First-principles data

PBEsol+SOC + Landauer transport gives the CsCl-type RhAl(110) / CsCl-type IrAl(110) junction (listed from the bottom up, strained by up to 0.3%, close-packed rows parallel) (remark: the same calculation in r2SCAN missed its lab check on sharp joins of pure metals; an idealized interface) a specific resistance of 1.78 fΩ m², a mean electron reflection probability (incident from the lower RhAl) of 47.1 %, a mean electron reflection probability (incident from the upper IrAl) of 30.3 % and a Landauer conductance per area of 0.2177 ×10¹⁵ S/m².